First-principles data

[PET-OMAD-S (machine-learned potential)] InAl3P3Sb (space group Pmm2, No. 25), (001) in-plane biaxial strain of +3%: lowest ω_opt(Γ) (< 0 if imaginary) = 63.23 1/cm